LDA run on Mn-Ni-Pd compound Mn4Ni3Pd (space group Im-3m, No. 229), biaxially strained by +1% in the (111) plane finished: volume = 11.9 A^3/atom
PBEsol run on VS2 (vanadium sulfide) (space group Imma, No. 74) finished: net spin moment = 0.33 μB per atom
RPBE run on BaMgBiCl (barium magnesium bismuth chloride) (space group P4/nmm, No. 129) finished: electronic DOS in a window of about ±0.2 eV centered on the Fermi energy = 0.236 states/eV per atom
MACE-MPA-0 (machine-learned potential) run on Fe-Co-Ni compound Fe3CoNi8 (space group P2/m, No. 10), +2.25% [001] uniaxial strain finished: energy relative to the unstrained structure = 3.853 meV per atom, σ (uniaxial, tension positive) = 4.832 GPa
LDA run on CuAu-I-type Ga2AsSb finished: E_f = -0.20 eV/atom
PBE run on NaLaHf2O6 (space group P4/mmm) (remark: doubtful) finished: hole effective mass (harmonic mean over directions) = 1.661 m₀
r2SCAN run on LuCuSn (space group P63mc), +1.6% biaxial strain in the (10-10) plane finished: electronic DOS in a window of about ±0.2 eV centered on the Fermi energy = 0.128 states/eV per atom, energy relative to the unstrained structure = 4.761 meV per atom, average in-plane stress (tensile positive) = 2.590 GPa
AM05 run on Sr2ZrPbO6 (strontium zirconium lead oxide) (space group P4/mmm, No. 123), fixed Sr2ZrRuO6 cell finished: computed bandgap = 1.34 eV
PBE run on TiMoC (titanium molybdenum carbide) (space group R3m, No. 160) finished: a = 3.050 Å, unit-cell parameter c = 14.30 Å, density = 6.737 g/cm³, average nearest-neighbor distance = 2.107 Å
PBEsol run on Sb2SeTe2, sheet, +3.6% biaxial strain in its plane finished: average nearest-neighbor distance = 2.969 Å, vertical distance between the top and bottom atoms = 6.960 Å, shortest Te–neighbor distance in the first coordination shell = 3.006 Å, distance from tellurium to the furthest atom in its first coordination sphere = 3.161 Å
MACE-MPA-0 (machine-learned potential) run on Ca2AgBiO4 (calcium silver bismuth oxide) (space group Pmc21, No. 26) (remark: without LO-TO splitting) finished: highest-frequency Γ mode without LO–TO splitting = 496 cm-1
PBEsol run on Pb2STe (space group C2/m, No. 12), +3% [001] uniaxial strain finished: energy relative to the unstrained structure = 4.390 meV per atom, σ (uniaxial, tension positive) = 1.640 GPa